DFT (r2SCAN) predicts that BaCuO6Se (P312) has a volume of 14 Å3/atom.